DFT results

| Crystal | Space group | Functional | Result |
|---|---|---|---|
| tetragonal ScHfFeRu | P4mm | r²SCAN | avg. Bader charge (Sc) 1.45 e; avg. Bader charge (Hf) 1.35 e; avg. Bader charge (Fe) -1.16 e; avg. Bader charge (Ru) -1.64 e |
| Fe5Co6Zn | Immm | r²SCAN | avg. Bader charge (Fe) 0.27 e; avg. Bader charge (Co) -0.25 e; avg. Bader charge (Zn) 0.13 e |